Simulation summary

Sc2ZrPt3 [Immm, orthorhombic]
functional: hybrid DFT (HSE06)
electronic DOS in a window of about ±0.4 eV centered on the Fermi energy: 0.369 states/eV per atom

Sr3Bi2O4Te2 [R-3m, rhombohedral]
functional: HISS
calculated minimum direct band gap: 2.408 eV